First-principles data

According to r2SCAN+rVV10, the etch step (*O)3Si(OSi(CH3)3) + HF(g) + HF(g) → (*O)3SiF + HF(g) + Si(CH3)3(OH)(g) (HF replacing OSi(CH3)3, with a second HF as the proton's relay) on SiO₂ (amorphous) with 2.1 × 10¹⁴ OSiMe3/cm² and 2.1 × 10¹⁴ OH/cm² (Si site with initial Si-O bond lengths of 1.59, 1.61, 1.65 and 1.65 Å, cleavage of the 1.59 Å bond, 1.45 nm² surface cell) (remark: one patch of a glass that a learned potential made; one site of one small amorphous model) has a zero-point energy correction to the barrier relative to the adsorbed reactant of -0.07 eV, a zero-point correction to the barrier measured from the separated reactants of 0.08 eV and an E_coads(with ZPE) − E_coads(without ZPE) for both molecules before reaction of 0.16 eV.